First-principles data

| Formula | System | Functional | Work function φ [eV] |
|---|---|---|---|
| WSi2 | (001) film, about 12 Å thick, with As for the outermost Si | GGA-PBEsol | 4.95 |